Calculated properties

CaNdAlO4 (Pnma) by r²SCAN => volume 14.6 Å³/atom
CsAl3Sb2Te2 (C2/c) by r2SCAN+rVV10 => density 4.30 g/cm³, cohesive energy 3.39 eV/atom